{"compound": "zircon-type hafnium silicate", "system": "P_Si, each chemical potential set to the energy per atom of the pure element", "method": "r²SCAN with HSE06 band edges", "remark": "not checked against measurements", "defect formation enthalpy with the Fermi energy at midgap [eV]": 1.97, "energetically most favorable charge state, Fermi level halfway between VBM and CBM [e]": 1}